Simulation summary

With DLPNO-CCSD(T)/CBS//B3LYP-D4 plus ωB97M-V/SMD solvation, we obtain for the conversion of SiH(CH3)3 and H2O2 to Si(OH)(CH3)3 and H2O in an aqueous medium (undissociated molecules at 1 mol/L in pure water, no explicit solvent) (remark: checked against only a few measurements) a G(products) − G(reactants) at 25 °C of -446.6 kJ/mol.

Calculations on the aqueous reaction HF + H4F2N2Si2 (SMILES F[Si]1(F)N[SiH2]N1) → SiF3(NHSiH2NH2) (undissociated molecules at 1 mol/L in pure water, no explicit solvent) with ωB97M-V/SMD//B3LYP-D4 (remark: checked against only a few measurements; the continuum hydrates HF too weakly) yield a G(products) − G(reactants) at 25 °C of -123.0 kJ/mol and a Δ_rE (electronic) of -158.9 kJ/mol.

With LC-ωPBE-D3(BJ)/SMD//B3LYP-D4, we obtain for the conversion of Si(NH2)(NHSiH3)3 and H2O2 to SiH3(NH2) and Si(NH2)(OOH)(NHSiH3)2 in an aqueous medium (undissociated molecules at 1 mol/L in pure water, no explicit solvent) (remark: checked against only a few measurements) a G(products) − G(reactants) at 25 °C of -14.9 kJ/mol.

Calculations on the aqueous reaction HF + H16Ge10 (SMILES [GeH2]1[GeH]2[GeH2][GeH]3[GeH2][GeH]1[GeH2][GeH]([GeH2]2)[GeH2]3) → H17FGe10 (SMILES [F][GeH2][GeH]1[GeH2][GeH]2[GeH2][GeH2][GeH2][GeH]([GeH2]1)[GeH2]2) (undissociated molecules at 1 mol/L in pure water, no explicit solvent) with ωB97M-V/SMD//B3LYP-D4 (remark: checked against only a few measurements; the continuum hydrates HF too weakly) yield a G(products) − G(reactants) at 25 °C of 14.2 kJ/mol and a Δ_rE (electronic) of -15.5 kJ/mol.

With ωB97M-V/C-PCM//B3LYP-D4, we obtain for the aqueous reaction H2O2 + Si(OH)3(Si(GeH3)(SiH3)2) → H2O + Si(OH)3(OSi(GeH3)(SiH3)2) (undissociated molecules at 1 mol/L in pure water, no explicit solvent) (remark: checked against only a few measurements) a G(products) − G(reactants) at 25 °C of -511.8 kJ/mol.

Calculations on the aqueous reaction H2O + C6H16OSi4 (SMILES O[Si]12C[SiH]3C[SiH](C[SiH](C3)C1)C2) → C6H18O2Si4 (SMILES C[SiH]1C[SiH]2C[SiH](C1)C[Si](O)(O)C2) (undissociated molecules at 1 mol/L in pure water, no explicit solvent) with DLPNO-CCSD(T)/CBS//B3LYP-D4 plus ωB97M-V/SMD solvation (remark: checked against only a few measurements) yield a G(products) − G(reactants) at 25 °C of -58.7 kJ/mol.

Calculations on the conversion of SiF3(CH2F) and H2O to CH3F and SiF3(OH) in an aqueous medium (undissociated molecules at 1 mol/L in pure water, no explicit solvent) with r²SCAN-D4/SMD//B3LYP-D4 (remark: checked against only a few measurements) yield a G(products) − G(reactants) at 25 °C of -125.6 kJ/mol.

With PBE0-D3(BJ)/SMD//B3LYP-D4, we obtain for the aqueous H2O + Zr(OH)3(OZrF2(OH)) reaction that gives ZrF2(OH)2 + Zr(OH)4 (undissociated molecules at 1 mol/L in pure water, no explicit solvent) (remark: checked against only a few measurements) a G(products) − G(reactants) at 25 °C of 6.5 kJ/mol.

Calculations on the conversion of CH3C(O)OOH and SiF(OH)2(CH3) to CH3COOH and SiF(OH)2(OCH3) in an aqueous medium (undissociated molecules at 1 mol/L in pure water, no explicit solvent) with DLPNO-CCSD(T)/CBS//B3LYP-D4 plus ωB97M-V/SMD solvation (remark: checked against only a few measurements) yield a G(products) − G(reactants) at 25 °C of -332.1 kJ/mol.

Calculations on the aqueous reaction H14F2Si10 (SMILES F[Si]1(F)[SiH]2[SiH2][SiH]3[SiH2][SiH]([SiH2]2)[SiH2][SiH]1[SiH2]3) + S(O)2(OH)(OOH) → H14F2OSi10 (SMILES F[Si]1(F)O[SiH]2[SiH2][SiH]3[SiH2][SiH]([SiH2]2)[SiH2][SiH]1[SiH2]3) + H2SO4 (undissociated molecules at 1 mol/L in pure water, no explicit solvent) with LC-ωPBE-D3(BJ)/SMD//B3LYP-D4 (remark: checked against only a few measurements) yield a G(products) − G(reactants) at 25 °C of -534.0 kJ/mol.

With ωB97M-V/C-PCM//B3LYP-D4, we obtain for the conversion of H2O2 and Ti(OH)3(NHTiF3) to TiF3(OOH) and Ti(OH)3(NH2) in an aqueous medium (undissociated molecules at 1 mol/L in pure water, no explicit solvent) (remark: checked against only a few measurements) a G(products) − G(reactants) at 25 °C of -76.9 kJ/mol.

Calculations on the conversion of HF and Sn(OH)3(OSnF3) to SnF4 and Sn(OH)4 in an aqueous medium (undissociated molecules at 1 mol/L in pure water, no explicit solvent) with DLPNO-CCSD(T)/CBS//B3LYP-D4 plus ωB97M-V/SMD solvation (remark: checked against only a few measurements; the continuum hydrates HF too weakly) yield a G(products) − G(reactants) at 25 °C of -3.3 kJ/mol.

With ωB97M-V/SMD//B3LYP-D4, we obtain for the conversion of Si(NH2)2(NHSiH3)2 and H2O2 to SiH3(NH2) and Si(NH2)2(OOH)(NHSiH3) in an aqueous medium (undissociated molecules at 1 mol/L in pure water, no explicit solvent) (remark: checked against only a few measurements) a G(products) − G(reactants) at 25 °C of -24.5 kJ/mol and a Δ_rE (electronic) of -15.4 kJ/mol.

With DLPNO-CCSD(T)/CBS//B3LYP-D4 plus ωB97M-V/SMD solvation, we obtain for the aqueous reaction HCl + In(NH2)2(NH3)(NHIn(NH2)2(NH3)) → InCl(NH2)2(NH3) + In(NH2)3(NH3) (undissociated molecules at 1 mol/L in pure water, no explicit solvent) (remark: checked against only a few measurements) a G(products) − G(reactants) at 25 °C of -119.4 kJ/mol.

Calculations on the aqueous conversion of H3PO4 and SiH(OH)(GeH3)2 into H2O and P(O)(OH)2(OSiH(GeH3)2) (undissociated molecules at 1 mol/L in pure water, no explicit solvent) with r²SCAN-D4/SMD//B3LYP-D4 (remark: checked against only a few measurements) yield a G(products) − G(reactants) at 25 °C of 7.5 kJ/mol.

With PBE0-D3(BJ)/SMD//B3LYP-D4, we obtain for the conversion of H2O and Ge(OH)2(GeH3)(OGeH3) to GeH3(OH) and Ge(OH)3(GeH3) in an aqueous medium (undissociated molecules at 1 mol/L in pure water, no explicit solvent) (remark: checked against only a few measurements) a G(products) − G(reactants) at 25 °C of -4.1 kJ/mol.